Computed values

Si dangling bond (backed by three C) with N in place of the Si near the interface of SiO2 on the polar faces of 4H-SiC (model 2), at a depth of 0.8 Å in 4H-SiC, measured from interface 1 between its Si face (0001) and SiO2
functional: HISS
remark: one site in one model; the same calculation in HSE06 missed its lab check
position of the +1/0 charge transition level relative to the valence-band maximum of 4H-SiC: 1.06 eV
position of the 0/-1 charge transition level relative to the valence-band maximum of 4H-SiC: 3.64 eV